First-principles data

gaseous HfCl4(NCMe)⁻, doublet, rearranged, anion of: (acetonitrile)tetrachlorohafnium
functional: ωB97X-D3(BJ)
shortest Hf-Cl distance: 2.387 Å
Hf-N distance: 2.288 Å

hexagonal lanthanum oxide (space group P-3m1, trigonal), Co-for-La substitution (Co_La), net magnetization 4 μB (q = 0), 3 μB (q = -1)
functional: r2SCAN + one-dimensional multiphonon theory with HSE06 coupling
remark: the host also self-traps holes; from an extrapolated curve; other routes probably dominate; such values missed their lab check badly, and real capture can be far faster
direct multiphonon capture cross-section at 300 K (hole capture at charge -1): 7.2e-17 cm²

monoclinic hafnium oxide, Nb-Ba pair (Nb_Hf–Ba_Hf), charge -2, spin 1/2, about C1 symmetry, nucleus: Hf with 7 O at 2.05 to 2.25 Å, 3.49 Å from the atom with the most spin
functional: r2SCAN on HSE06 geometries
remark: hardly checked against measurements for such a metal; the isotropic part lacks core polarization
isotropic ¹⁷⁷Hf hyperfine coupling a: 6.75 MHz
axial ¹⁷⁷Hf hyperfine coupling b (A∥ = a + 2b): 0.25 MHz

ZB gallium arsenide, H-Ga pair (H_i–Ga_As), net magnetization 0 μB (q = +1), 1 μB (q = 0)
functional: hybrid DFT (HSE06)
remark: the spin is unsure; such barriers missed their lab check, and real ones can be far lower
classical capture barrier from the configuration-coordinate curves (hole capture at charge 0): 0.00 eV

NH2- and NH-containing a-Si3N4 in a rearranged atomic configuration, one impact of a neutral 25 eV Ne atom, θi = 0°, aimed at a spot 0.1 Å from the highest-lying Si atom, trajectory line 0.60 Å from H lying 0.7 Å above the top and 0.66 Å from N lying at the top, T = 0 K, depth counted down from the host's highest atom, negative above it
functional: r2SCAN molecular dynamics
remark: one trajectory, not a mean; a learned potential made the glass
kinetic energy of the slab (at 0.8 fs): 0.00 eV
kinetic energy of the slab (at 5 fs): 0.00 eV
kinetic energy of the slab (at 9.3 fs): 0.02 eV
kinetic energy of the slab (at 13.6 fs): 1.05 eV
kinetic energy of the slab (at 17.8 fs): 5.64 eV
kinetic energy of the slab (at 19.7 fs): 7.94 eV

interstitial O atom at the (211) twin interface of WSi2 (C11b), one segregated atom for every 0.85 nm² of boundary
functional: DFT (PBEsol)
remark: not checked against measurements
segregation energy from an interstitial site in bulk WSi2 (negative if bound) (most stable site): -2.02 eV

amorphous In-Ga-Zn oxide (In:Ga:Zn = 2:3:1), O atom (neighbours Ga at 1.91 Å (which has 4 O), Zn at 2.08 Å (4 O), In at 2.25 Å (5 O), In at 2.31 Å (5 O); 2.26 Å from the defect) at an O vacancy (charge +2; the missing O was bonded to 1 In and 2 Ga; nearest metals In at 2.2 Å, Ga at 2.2 Å, Ga at 2.3 Å, In at 3.4 Å and Zn at 3.4 Å), 1 eV broadening, energy scale calibrated to ZnO's measured peak
functional: LAK with a full core hole on r2SCAN geometries
remark: not checked against measurements; a learned potential made the glass
peak cross-section of the O K-edge absorption (1st of 2 peaks): 0.97 Mb
peak cross-section of the O K-edge absorption (2nd of 2 peaks): 0.75 Mb

titanium disilicide (TiSi2) (space group Cmcm, orthorhombic), Ga diffusing by the vacancy mechanism, on the Si site, paired with a V_Si, axes a < c < b
functional: DFT (r2SCAN)
remark: this method missed its lab check
activation energy of diffusion at a fixed vacancy concentration: 0.94 eV

H-transfer step from adsorbed CH3CHOH to the Pt(111) surface, CH3CHOH* → CH3CHO* + H*
functional: optB88-vdW//rev-vdW-DF2
remark: the same calculation in rev-vdW-DF2 missed its lab check
activation barrier from the adsorbed reactant: 0.68 eV

amorphous SiO2 of ordinary density, built by bond switching, reaction Si-O + H2 → Si-H + H-O of one molecule with one Si-O bond, at one 1.62 Å bond picked for a low transition state, with the attacked Si bonded to 4 O, and the leaving O to 2 Si at an angle of 122° to the bond
functional: PBE0-D3(BJ) on r2SCAN+rVV10 geometries
remark: the glass is a bond-switching model; the attacked bond doesn't fully break
calculated gap of the cell at Γ (at the transition state): 7.80 eV
calculated gap of the cell at Γ (in the product): 7.48 eV

reaction ZrI4* + H* → ZrI3* + HI* on Al-terminated D023-ZrAl3(110)
functional: harmonic transition-state theory on r2SCAN+rVV10//rev-vdW-DF2
remark: the same calculation in rev-vdW-DF2 missed its lab check on barriers; the saddle is only one stage's, and another may be higher; DFT didn't follow the whole path
log10 of the forward rate constant in s⁻¹ (200 °C, per site at unit coverages): -11.3
log10 of the forward rate constant in s⁻¹ (300 °C, per site at unit coverages): -7.0
log10 of the forward rate constant in s⁻¹ (400 °C, per site at unit coverages): -3.9
log10 of the backward rate constant in s⁻¹ (300 °C, per site at unit coverages): 10.1

gallium zinc oxide (amorphous, 1 Ga per 1 Zn), O atom (bonded to 4 Zn at 1.91 to 2.05 Å), quenched structure 7, no defects
functional: HSE06 on r2SCAN geometries
remark: such values missed their lab check; a learned potential made the glass
quadrupole coupling C_Q of ¹⁷O: 2.23 MHz

bare Ta(110), ordered monolayer of the phosphonic acid C11H25O4P (R-PO(OH)2 → RPO3H* + ½ H2, R = 11-hydroxyundecyl), 4.35 molecules per nm², 1 per cell
functional: optB88-vdW on rev-vdW-DF2 geometries
remark: not checked against measurements; noisy by about 0.05 eV
work function of the uncoated surface: 4.99 eV

am-Ga2O3, Ga atom (neighbours O at 1.82, 1.82, 1.85, 2.10 and 2.19 Å; nearest metal Ga at 2.94 Å; 2.52 Å from the defect) at interstitial H (charge +1; as a hydroxyl; nearest metals Ga at 2.5 Å, Ga at 2.5 Å, Ga at 2.6 Å, Ga at 2.8 Å and Ga at 2.8 Å)
functional: DFT (r2SCAN)
remark: not checked against measurements; a learned potential made the glass; without the cell's charged background, about 0.2 eV higher per unit of positive charge; with the core hole its sign may differ
initial-state Ga 1s binding-energy shift (relative to its element's mean in the defect-free film): 0.09 eV
initial-state Ga 1s binding-energy shift (relative to the same atom without the defect): 0.24 eV

reaction MoCp(CO)2(NO)* + H* → Mo(CO)2(NO)* + CpH* on Mo(111)
functional: harmonic transition-state theory on r2SCAN+rVV10//rev-vdW-DF2
remark: the same calculation in rev-vdW-DF2 missed its lab check on barriers; the saddle is only one stage's, and another may be higher; DFT didn't follow the whole path
log10 of the backward rate constant in s⁻¹ (300 °C, per site at unit coverages): 3.7

non-crystalline HfO2 layer over a non-crystalline InGa3Zn2O8 underlayer, O atom (bonded to 1 O at 1.29 Å and 1 In at 2.23 Å with an angle of 124°; 3.6 Å from the defect's centre; 2.1 Å into the amorphous InGa3Zn2O8 from the interface) at a Ga vacancy with added 2 H (charge +2; spin moment 1 μB; 2.3 Å into the amorphous InGa3Zn2O8 from the interface) in a stack
functional: hybrid DFT (HSE06)
remark: one small model of the interface; includes a wider rearrangement of the stack; an unsure alignment; atoms move off their sites; the passivant doesn't stay bonded at the defect
intrinsic-atomic-orbital (IAO) charge of O (ground state): -0.21 e